DFT results

crystal & symmetry & system & functional & remark & Si-29 contact hyperfine constant [MHz] & ²⁹Si dipolar hyperfine coupling T (A∥ = a$_{iso}$ + 2T) [MHz] \\
\hline
4H-SiC & P63mc & B on C's site next to Mg on Si's site, 4H polytype, charge -2, spin 1/2, on the quasi-cubic site of C and the quasi-cubic site of Si, about C3v symmetry, nucleus: Si with 1 B at 1.89 Å and 3 C at 1.89 to 1.92 Å, 1.89 Å from the atom with the most spin, mean of 3 alike & r2SCAN on HSE06 geometries & the isotropic part lacks core polarization & 29.2 & 1.41 \\